DFT results

At the r2SCAN+rVV10 level, SnSi2O5 (I41/amd) shows an E_f of -2.3 eV per atom.

According to r2SCAN+rVV10, selenium(I) bromide (Aea2) has a bulk modulus K of 10 GPa.

According to r2SCAN, palladium aluminate (C2/m) has a theoretical density of 5.19 g/cm^3, an E_hull (compound itself excluded from the hull) of 72 meV atom⁻¹, a cohesive energy of 5.69 eV per atom and a density of states at the Fermi level of 0.07 per eV per atom.

At the r2SCAN level, CaZrO (P4/nmm) shows a volume per atom of 17 Å³/atom.

According to HSE06, Ag2HgMoS4 (I-42m) has a computed E_gap of 0.0 eV.

At the r2SCAN+rVV10 level, Zn2CrS4 (Fd-3m) shows a largest local moment of 2.12 Bohr magnetons, a μ0M of 0.19 T, an absolute DOS spin polarization at EF of 100 % and an energetic preference for ferromagnetism over the lowest-lying alternative ordering of 23 meV per magnetic atom.

At the r2SCAN, initial state alone level, wurtzite HgSe (P63mc) (element: Se) shows an average Se 3d5/2 binding energy in the initial-state approximation of 53.41 eV and an initial-state ΔEB of Se 3d5/2 (max − min over sites) of 0.00 eV.

At the r2SCAN+U level, Na2FeMoO4 (P2/m) shows an E_f of -1.9 eV per atom.

At the r2SCAN level, WB6 (R-3m) shows an E_f of -0.1 eV per atom.

At the r2SCAN level, NiBe2 (I4/mmm) shows a rigidity modulus of 125 GPa and a Young modulus of 301 GPa.

According to r2SCAN, Y8Si (Pbcm) has a theoretical density of 4.29 g/cm^3, an E_hull (compound itself excluded from the hull) of 55 meV atom⁻¹, a cohesive energy of 4.36 eV per atom and a density of states at the Fermi level of 0.64 per eV per atom.

At the r2SCAN level, Co6InN3 (P-4m2) shows a theoretical density of 7.39 g/cm^3, an E_hull (compound itself excluded from the hull) of 361 meV atom⁻¹, a cohesive energy of 4.17 eV per atom and a density of states at the Fermi level of 0.48 per eV per atom.

According to r2SCAN+U, triiron tetraoxide (C2/m) has a magnetization M of 0.1 Bohr magnetons per atom. Experimentally, Fe3O4 (magnetite) has a saturation moment per atom of 0.586 μB (saturation moment per formula unit, 0 K).

According to r2SCAN, Ba3YInSb4 (C2/m) has a computed lowest direct bandgap of 0.21 eV.

At the r2SCAN level, GeRuO3 (Pmn21) shows a volume per atom of 10 Å³/atom.

At the r2SCAN level, W2GeSi3 (Pmma) shows a computed E_gap of 0.0 eV.